Relaxed structures from a DFT study of an ordered monolayer of the carboxylic acid C19H38O2 (R-COOH → RCOO* + ½ H2, R = octadecyl) on bare β-Mo2N(001)

They can include metastable forms, forms that only their symmetry keeps from distorting, and reference structures, such as a clean host or a free molecule. Many lattices were held, and may come from another functional. Learned potentials proposed many of the starting structures, and made any amorphous part.

A slab (19 C, 37 H, 8 Mo, 4 N and 2 O atoms), relaxed in rev-vdW-DF2 with the first 6 atoms held:
70
Lattice="3.0036 -3.0036 0 3.0036 3.0036 0 0 0 54" pbc="T T F"
Mo 3.004 0 1
N 1.502 -1.502 1.111
Mo 0 0 1.221
Mo 1.502 1.502 2.975
N 3.004 0 3.085
Mo 1.502 -1.502 3.196
N 1.503 1.498 5.035
Mo 6 -0.006 5.144
Mo 2.989 0.001 5.324
Mo 1.549 -1.476 7.022
Mo 4.41 -1.475 7.115
N 2.987 2.943 7.23
O 1.812 -1.251 9.137
O 4.082 -1.244 9.156
C 2.937 -1.067 9.712
H 3.078 0.644 10.833
C 2.992 -0.434 11.077
H 3.954 -0.717 11.535
H 0.886 -0.356 11.579
C 1.843 -0.642 12.056
H 1.76 -1.71 12.32
H 2.141 1.251 13.058
C 2.077 0.179 13.326
H 3.072 -0.082 13.738
H 3.031 -2.747 14.03
C 1.03 -0.006 14.423
H 3.982 1.93 14.704
H 4.368 -1.102 15.388
C 1.323 0.832 15.668
H 2.335 0.579 16.043
H 2.301 -2.106 16.431
C 3.316 -2.358 16.799
H 3.278 2.582 17.085
H 3.659 -0.446 17.75
C 3.626 -1.514 18.036
H 1.64 1.242 18.397
H 1.609 -1.454 18.818
C 2.628 -1.7 19.178
H 5.6 0.236 19.467
H 2.976 0.216 20.119
C 2.943 -0.851 20.41
H 3.961 -1.098 20.771
H 0.926 -0.793 21.189
C 1.946 -1.031 21.553
H 4.923 0.908 21.852
H 2.281 0.896 22.477
C 2.253 -0.169 22.777
H 3.272 -0.407 23.144
H 0.234 -0.112 23.552
C 1.254 -0.345 23.92
H 4.233 1.595 24.224
H 4.586 -1.416 24.836
C 1.557 0.524 25.14
H 2.576 0.29 25.508
H 2.543 -2.419 25.918
C 0.559 0.35 26.284
H 3.537 2.29 26.588
H 3.891 -0.721 27.2
C 3.872 -1.785 27.503
H 1.892 0.989 27.86
H 1.862 -1.732 28.304
C 2.887 -1.964 28.657
H 5.871 -0.025 28.96
H 3.223 -0.034 29.565
C 3.208 -1.096 29.873
H 4.235 -1.323 30.218
H 1.2 -1.033 30.733
C 2.233 -1.273 31.037
H 5.241 0.692 31.409
H 2.494 -0.614 31.882

A slab (19 C, 37 H, 8 Mo, 4 N and 2 O atoms), relaxed in rev-vdW-DF2 with the first 6 atoms held:
70
Lattice="3.0036 -3.0036 0 3.0036 3.0036 0 0 0 54" pbc="T T F"
Mo 3.004 0 1
N 1.502 -1.502 1.111
Mo 0 0 1.221
Mo 1.502 1.502 2.975
N 3.004 0 3.085
Mo 1.502 -1.502 3.196
N 4.503 -1.503 5.039
Mo 2.999 2.996 5.139
Mo 3.005 -0.018 5.32
Mo 1.524 -1.456 7.006
Mo 1.537 1.403 7.118
N 5.948 -0.012 7.226
O 1.725 -1.209 9.09
O 1.784 1.059 9.186
C 1.929 -0.103 9.704
H 3.623 -0.323 10.843
C 2.543 -0.23 11.073
H 2.238 -1.206 11.488
H 2.61 1.859 11.629
C 2.333 0.89 12.085
H 1.265 0.96 12.355
H 4.234 0.602 13.072
C 3.162 0.638 13.346
H 2.922 -0.371 13.737
H 3.186 2.675 14.087
C 2.962 1.658 14.465
H 1.897 1.671 14.763
H 1.891 -1.618 15.396
C 3.828 1.37 15.691
H 3.629 0.337 16.04
H 0.783 0.372 16.504
C 3.612 2.339 16.853
H 2.551 2.3 17.167
H 2.565 -0.884 17.747
C 1.505 -0.948 18.058
H 4.354 1.01 18.389
H 1.392 1.041 18.901
C 1.266 -0.007 19.238
H 0.213 -0.094 19.566
H 3.243 -0.16 20.101
C 2.19 -0.266 20.427
H 2.08 -1.318 20.753
H 2.025 1.712 21.286
C 1.935 0.659 21.616
H 0.887 0.537 21.954
H 3.924 0.552 22.458
C 2.877 0.42 22.795
H 2.795 -0.635 23.119
H 2.689 2.392 23.664
C 2.612 1.336 23.989
H 1.567 1.2 24.327
H 4.604 1.238 24.828
C 3.558 1.1 25.165
H 3.482 0.043 25.487
H 0.37 0.065 26.044
C 3.291 2.012 26.362
H 2.243 1.878 26.695
H 2.273 -1.106 27.21
C 4.229 1.764 27.543
H 4.146 0.706 27.857
H 1.056 0.724 28.435
C 0.961 -0.335 28.746
H 2.915 2.544 29.073
H 2.943 -0.491 29.585
C 1.896 -0.602 29.925
H 1.791 -1.658 30.236
H 1.777 1.37 30.858
C 1.656 0.307 31.129
H 0.636 0.182 31.529
H 2.364 0.087 31.944

A slab (19 C, 37 H, 8 Mo, 4 N and 2 O atoms), relaxed in rev-vdW-DF2 with the first 6 atoms held:
70
Lattice="3.0036 -3.0036 0 3.0036 3.0036 0 0 0 54" pbc="T T F"
Mo 3.004 0 1
N 1.502 -1.502 1.111
Mo 0 0 1.221
Mo 1.502 1.502 2.975
N 3.004 0 3.085
Mo 1.502 -1.502 3.196
N 1.506 1.502 5.039
Mo 3.011 -2.994 5.142
Mo 3.003 0.014 5.316
Mo 4.48 1.449 7.01
Mo 4.482 -1.399 7.12
N 0.076 0.022 7.226
O 4.438 1.206 9.097
O 4.447 -1.064 9.206
C 4.619 0.099 9.719
H 3.282 -2.675 10.89
C 5.202 0.227 11.1
H 1.881 -1.802 11.509
H 2.267 1.143 11.662
C 4.984 -0.892 12.112
H 3.913 -0.965 12.37
H 0.865 -0.575 13.113
C 2.796 2.371 13.38
H 5.539 0.37 13.775
H 2.869 0.333 14.113
C 2.609 1.342 14.493
H 1.541 1.295 14.776
H 1.515 -1.318 15.448
C 3.45 1.649 15.732
H 3.201 2.666 16.095
H 3.51 -0.368 16.516
C 3.268 0.652 16.876
H 2.202 0.624 17.17
H 2.186 -2.012 17.809
C 4.123 0.97 18.102
H 3.886 1.993 18.455
H 4.17 -1.039 18.904
C 3.937 -0.015 19.257
H 2.871 -0.032 19.554
H 2.86 -2.685 20.183
C 4.798 0.304 20.479
H 4.568 1.33 20.828
H 1.831 1.302 21.287
C 4.608 -0.675 21.637
H 3.543 -0.686 21.935
H 0.531 -0.35 22.559
C 5.473 -0.359 22.857
H 5.247 0.667 23.207
H 2.498 0.637 23.663
C 2.278 1.664 24.015
H 4.217 -1.345 24.317
H 1.209 -1.026 24.931
C 3.148 1.975 25.233
H 5.934 0 25.582
H 3.17 -0.031 26.043
C 2.954 0.998 26.392
H 1.89 0.999 26.696
H 1.887 -1.694 27.305
C 3.827 1.311 27.608
H 3.613 2.342 27.953
H 3.85 -0.689 28.433
C 3.634 0.342 28.775
H 2.57 0.343 29.078
H 2.566 -2.337 29.672
C 4.509 0.665 29.985
H 4.294 1.697 30.321
H 4.552 -1.334 30.862
C 4.329 -0.296 31.159
H 3.295 -0.276 31.539
H 4.998 -0.038 31.995

A slab (38 C, 74 H, 24 Mo, 12 N and 4 O atoms), relaxed in rev-vdW-DF2 with the first 18 atoms held:
152
Lattice="-3.0036 9.0108 0 -6.0072 0 0 0 0 54" pbc="T T F"
Mo -3.004 0 1
Mo -6.007 3.004 1
Mo -3.004 6.007 1
N -1.502 1.502 1.111
N -4.505 4.505 1.111
N -7.509 7.509 1.111
Mo 0 0 1.221
Mo -3.004 3.004 1.221
Mo -6.007 6.007 1.221
Mo -4.505 1.502 2.975
Mo -1.502 4.505 2.975
Mo -4.505 7.509 2.975
N -3.004 0 3.085
N -6.007 3.004 3.085
N -3.004 6.007 3.085
Mo -1.502 1.502 3.196
Mo -4.505 4.505 3.196
Mo -7.509 7.509 3.196
N -4.505 1.507 5.031
Mo -2.988 3.007 5.113
N -1.509 4.502 5.061
N -4.506 7.505 5.084
Mo -5.996 0.027 5.173
Mo -6.027 5.985 5.19
Mo -3.006 0.007 5.318
Mo -6 2.998 5.322
Mo -2.98 6.005 5.323
Mo -1.586 1.469 7.022
Mo -4.513 4.484 7.023
Mo -7.536 7.495 6.972
Mo -4.501 1.456 7.107
Mo -4.46 7.504 7.066
N -2.987 3.052 7.191
Mo -7.35 4.516 7.161
N -5.978 6.105 7.333
N -3.003 9.008 7.323
O -1.926 1.173 9.122
O -4.693 4.35 9.108
O -4.195 1.299 9.156
O -6.958 4.261 9.242
C -3.059 1.074 9.705
C -5.788 4.258 9.768
H -6.875 7.613 10.491
H -8.131 8.757 10.984
C -3.114 0.544 11.113
H -6.197 2.013 11.153
C -7.119 8.395 11.239
C -5.649 4.097 11.267
H -2.103 0.225 11.406
H -4.572 4.006 11.486
H -1.498 3.072 11.683
H -3.417 1.365 11.79
C -6.422 2.883 11.797
H -6.007 5.022 11.758
H -2.004 5.901 12.082
C -7.094 7.79 12.639
H -3.134 7.079 12.755
H -6.079 7.396 12.846
C -8.115 6.675 12.867
H -0.713 0.489 13.033
C -6.096 2.538 13.255
H -5.012 2.329 13.353
H -7.259 8.591 13.388
H -1.973 1.564 13.642
C -0.895 1.329 13.732
H -2.753 4.091 13.785
H -6.297 3.41 13.909
C -7.951 6.046 14.25
H -6.904 5.695 14.36
C -2.887 4.883 14.549
H -3.94 5.219 14.456
H -4.386 7.862 14.744
H -8.081 6.828 15.024
C -0.624 0.834 15.152
H -5.568 0.539 15.253
H -5.589 8.971 15.404
H -3.412 2.312 15.539
C -4.53 8.657 15.502
H -0.785 1.654 15.879
C -2.652 4.298 15.942
H -1.592 3.986 16.03
H -4.615 3.422 16.203
C -3.554 3.115 16.288
H -5.11 6.107 16.416
H -2.79 5.096 16.699
C -4.312 8.063 16.892
H -3.26 7.731 16.992
H -6.299 7.224 17.09
C -5.248 6.888 17.189
H -4.06 0.571 17.299
C -3.295 2.557 17.688
H -4.454 8.85 17.659
H -2.233 2.249 17.769
C -4.195 1.376 18.048
H -5.255 1.686 17.966
H -5.839 4.314 18.105
H -3.431 3.364 18.435
C -5.041 6.274 18.573
H -3.989 5.937 18.671
H -7.028 5.434 18.78
C -5.975 5.1 18.874
H -7.727 7.847 19.031
H -5.177 7.056 19.345
C -3.941 0.811 19.445
H -2.882 0.494 19.527
H -8.913 8.966 19.707
H -6.549 2.53 19.825
C -7.856 8.644 19.789
H -4.074 1.613 20.196
C -5.754 4.498 20.262
H -4.7 4.167 20.353
H -1.727 3.653 20.501
C -6.679 3.324 20.586
H -2.403 6.094 20.75
H -5.885 5.288 21.027
C -7.613 8.061 21.179
H -6.558 7.733 21.262
H -3.584 7.218 21.427
C -2.529 6.888 21.511
H -1.228 0.766 21.567
H -7.741 8.856 21.939
C -6.441 2.738 21.979
H -5.386 2.41 22.061
H -2.41 1.894 22.238
C -1.354 1.567 22.322
H -3.105 4.338 22.482
H -6.566 3.536 22.736
C -2.292 6.301 22.901
H -7.246 5.965 22.982
C -3.222 5.136 23.241
H -4.275 5.472 23.161
H -4.925 8.032 23.312
C -1.114 0.989 23.717
H -2.411 7.098 23.66
H -6.068 0.655 23.799
H -3.096 0.16 23.978
C -5.047 8.837 24.063
H -3.819 2.575 24.225
H -1.235 1.791 24.472
C -2.982 4.549 24.633
H -1.931 4.211 24.707
H -4.975 3.716 24.944
C -3.921 3.389 24.961
H -5.655 6.287 25.071
H -3.097 5.347 25.389
H -3.765 7.922 25.543
C -4.814 8.263 25.461
C -5.76 7.11 25.797
H -6.811 7.441 25.769
H -3.717 2.968 25.958
H -1.927 0.059 26.208
H -5.564 6.7 26.8

A slab (38 C, 74 H, 24 Mo, 12 N and 4 O atoms), relaxed in rev-vdW-DF2 with the first 18 atoms held:
152
Lattice="-3.0036 9.0108 0 -6.0072 0 0 0 0 54" pbc="T T F"
Mo -3.004 0 1
Mo -6.007 3.004 1
Mo -3.004 6.007 1
N -1.502 1.502 1.111
N -4.505 4.505 1.111
N -7.509 7.509 1.111
Mo 0 0 1.221
Mo -3.004 3.004 1.221
Mo -6.007 6.007 1.221
Mo -4.505 1.502 2.975
Mo -1.502 4.505 2.975
Mo -4.505 7.509 2.975
N -3.004 0 3.085
N -6.007 3.004 3.085
N -3.004 6.007 3.085
Mo -1.502 1.502 3.196
Mo -4.505 4.505 3.196
Mo -7.509 7.509 3.196
N -7.507 4.506 5.035
N -4.511 1.499 5.076
Mo -2.983 3.031 5.139
Mo -6.008 5.996 5.125
N -4.494 7.503 5.067
Mo -0.018 0.012 5.216
Mo -2.985 0 5.306
Mo -5.976 3.016 5.311
Mo -2.998 6.016 5.317
Mo -1.586 1.459 7.01
Mo -4.551 4.493 7.018
Mo -7.543 7.485 6.95
Mo -4.393 1.478 7.088
Mo -7.425 4.503 7.119
Mo -4.46 7.587 7.139
N -2.98 3.082 7.229
N -5.989 6.084 7.213
N -5.944 0.061 7.37
O -2.77 1.043 8.883
O -4.788 4.254 9.111
O -7.056 4.247 9.18
O -5.083 7.924 9.203
C -5.856 8.9 9.472
C -5.902 4.111 9.723
H -7.926 8.923 9.839
H -7.133 6.578 10.319
C -7.009 8.727 10.434
H -0.625 1.683 10.77
H -1.861 2.881 11.147
C -7.119 7.36 11.098
H -3.964 0.534 11.175
C -5.86 3.67 11.167
H -3.264 7.393 11.313
C -0.852 2.538 11.437
H -4.825 3.368 11.401
H -6.22 7.173 11.716
H -6.102 4.539 11.806
H -2.531 5.093 11.92
C -8.381 7.247 11.957
H -1.807 0.17 12.478
C -2.478 5.902 12.674
H -8.394 8.064 12.706
H -2.927 1.483 12.885
C -0.855 2.069 12.891
H -4.61 5.922 13.046
C -1.949 1.035 13.155
H -5.873 1.643 13.154
H -7.556 5.73 13.257
H -1.006 2.938 13.56
C -3.672 5.796 13.622
H -3.746 3.632 13.66
H -6.073 7.711 14.156
H -3.641 6.632 14.347
C -3.712 4.471 14.383
H -4.126 0.062 14.555
C -2.019 0.542 14.598
H -5.838 4.469 14.788
C -6.177 8.579 14.835
H -1.062 0.054 14.871
H -2.765 4.348 14.947
H -2.128 1.409 15.278
C -4.889 4.353 15.349
H -4.928 2.189 15.392
H -7.336 6.251 15.831
C -4.912 3.03 16.114
H -4.858 5.193 16.071
H -8.387 7.618 16.234
C -6.275 8.085 16.276
H -1.034 3.01 16.49
C -7.436 7.12 16.511
H -5.324 7.59 16.558
H -3.969 2.922 16.687
H -6.38 8.954 16.955
H -6.131 0.735 17.102
C -6.1 2.899 17.066
H -2.575 4.789 17.527
C -6.127 1.573 17.825
H -6.085 3.736 17.79
H -3.629 6.154 17.927
C -7.526 6.629 17.954
H -2.253 1.548 18.175
C -2.674 5.662 18.201
H -6.571 6.137 18.231
H -5.191 1.467 18.41
H -7.628 7.5 18.631
C -1.319 1.439 18.762
H -4.36 8.285 18.802
H -3.811 3.335 19.243
C -1.355 0.114 19.524
H -1.315 2.277 19.486
H -4.864 4.704 19.63
C -2.755 5.18 19.648
H -3.491 0.098 19.857
C -3.909 4.215 19.908
H -1.798 4.691 19.923
H -0.424 0.007 20.116
H -2.854 6.056 20.319
H -5.621 6.835 20.503
C -5.565 8.999 20.452
H -5.048 1.899 20.977
H -2.559 0.829 21.172
C -5.613 7.679 21.22
H -6.099 3.277 21.338
C -3.989 3.748 21.36
C -5.147 2.789 21.629
H -3.035 3.258 21.639
H -7.749 7.676 21.554
H -4.683 7.568 21.813
H -4.085 4.63 22.022
H -6.902 5.406 22.226
C -6.821 7.568 22.15
H -0.299 0.496 22.71
C -6.876 6.258 22.934
H -6.814 8.419 22.858
H -1.345 1.881 23.051
C -5.24 2.341 23.087
H -2.998 6.296 23.289
C -6.406 1.391 23.355
H -4.291 1.85 23.379
H -5.942 6.139 23.52
H -5.334 3.233 23.738
C -2.069 6.168 23.877
H -2.182 3.991 23.962
H -4.626 8.122 24.449
C -2.128 4.851 24.65
H -8.045 7.016 24.586
H -2.646 0.52 24.819
C -0.509 0.952 24.815
C -1.694 0.021 25.069
H -5.576 0.45 25.114
H -7.236 4.721 25.276
H -3.007 4.805 25.312
H -6.601 1.848 25.457
H -4.753 8.717 26.122

A slab (38 C, 74 H, 24 Mo, 12 N and 4 O atoms), relaxed in rev-vdW-DF2 with the first 18 atoms held:
152
Lattice="-3.0036 9.0108 0 -6.0072 0 0 0 0 54" pbc="T T F"
Mo -3.004 0 1
Mo -6.007 3.004 1
Mo -3.004 6.007 1
N -1.502 1.502 1.111
N -4.505 4.505 1.111
N -7.509 7.509 1.111
Mo 0 0 1.221
Mo -3.004 3.004 1.221
Mo -6.007 6.007 1.221
Mo -4.505 1.502 2.975
Mo -1.502 4.505 2.975
Mo -4.505 7.509 2.975
N -3.004 0 3.085
N -6.007 3.004 3.085
N -3.004 6.007 3.085
Mo -1.502 1.502 3.196
Mo -4.505 4.505 3.196
Mo -7.509 7.509 3.196
N -4.508 1.496 5.043
N -4.506 7.518 5.049
Mo -6.004 0.01 5.127
N -7.507 4.502 5.08
Mo -3.017 2.982 5.18
Mo -5.989 6.029 5.171
Mo -2.989 0 5.331
Mo -5.99 2.992 5.313
Mo -2.997 6.013 5.316
Mo -1.543 1.473 7.048
Mo -4.524 4.491 6.966
Mo -7.557 7.494 7.001
Mo -4.405 1.523 7.137
Mo -7.45 4.491 7.062
Mo -4.451 7.43 7.129
N -6.003 0.046 7.207
N -2.985 3.091 7.32
N -5.997 6 7.317
O -1.843 1.234 9.142
O -7.789 7.255 9.088
O -4.112 1.279 9.184
O -4.04 7.077 9.187
C -2.966 1.121 9.741
C -2.863 6.907 9.67
H -3.055 5.056 10.578
H -6.591 6.099 10.778
C -2.744 6.068 10.922
H -6.455 8.664 11.113
H -0.873 0.294 11.18
C -2.999 0.662 11.177
H -7.163 3.837 11.585
C -7.362 5.988 11.561
H -3.52 6.377 11.639
H -3.736 1.28 11.722
C -1.658 0.586 11.901
H -1.375 1.583 12.278
C -7.138 4.672 12.312
H -7.229 6.836 12.257
H -4.985 4.847 12.399
H -4.953 7.595 12.628
H -1.969 4.497 13.014
C -4.702 8.587 13.049
H -5.47 2.505 13.055
C -5.823 4.639 13.091
H -8.548 8.542 13.122
H -5.529 8.831 13.744
C -5.563 3.312 13.807
H -5.821 5.461 13.834
C -3.392 8.494 13.831
H -3.319 6.339 13.992
H -3.433 3.569 14.075
H -6.446 3.053 14.423
H -0.286 0.367 14.486
H -4.001 1.185 14.66
C -4.317 3.323 14.694
C -3.273 7.218 14.664
H -7.128 7.341 14.842
H -4.152 7.129 15.332
C -4.07 1.996 15.41
H -4.402 4.137 15.44
H -1.757 5 15.465
C -8.002 7.151 15.498
H -1.934 2.226 15.659
H -4.951 1.751 16.036
C -7.81 5.815 16.214
H -8.006 7.972 16.241
H -5.51 8.851 16.22
C -2.816 1.982 16.284
H -5.673 6.011 16.473
H -2.695 5.601 16.836
C -2.58 0.641 16.981
H -2.883 2.787 17.041
H -6.265 3.628 17.021
C -6.561 5.772 17.091
H -0.447 0.868 17.258
H -3.469 0.39 17.594
C -6.343 4.427 17.783
H -4.026 7.483 17.784
C -1.336 0.614 17.868
H -6.621 6.573 17.854
H -4.213 4.661 18.076
H -7.237 4.179 18.388
H -1.412 1.409 18.635
H -4.78 2.262 18.594
C -4.109 8.276 18.552
C -5.106 4.4 18.679
H -7.986 8.506 18.849
H -5.002 8.017 19.154
C -4.874 3.053 19.362
H -5.191 5.193 19.447
H -2.551 6.106 19.359
C -2.872 8.246 19.449
H -2.75 3.307 19.673
H -5.77 2.787 19.957
C -2.645 6.895 20.129
H -5.961 0.026 20.22
H -3.3 0.898 20.17
C -3.644 3.033 20.267
H -6.524 7.122 20.448
H -3.543 6.631 20.722
C -3.404 1.684 20.943
H -3.743 3.82 21.039
H -7.11 4.726 20.961
C -7.425 6.866 21.04
H -1.283 1.951 21.267
H -4.3 1.408 21.533
C -7.209 5.518 21.728
H -7.516 7.661 21.805
H -4.817 8.549 21.756
C -2.179 1.669 21.855
H -5.085 5.746 22.072
H -2.108 5.259 22.311
C -1.934 0.32 22.53
H -2.291 2.452 22.629
H -5.68 3.349 22.563
C -5.993 5.486 22.653
H -5.823 0.59 22.889
H -2.836 0.036 23.105
C -5.782 4.134 23.335
H -3.374 7.185 23.342
H -6.095 6.274 23.422
C -0.721 0.303 23.46
H -3.64 4.342 23.704
H -6.689 3.874 23.912
C -3.492 7.957 24.125
H -0.844 1.08 24.241
C -4.564 4.104 24.258
H -7.363 8.196 24.5
H -4.43 3.112 24.719
H -4.396 7.672 24.694
C -8.283 7.938 25.05
H -4.66 4.845 25.07
H -8.133 6.945 25.503
H -8.395 8.669 25.867
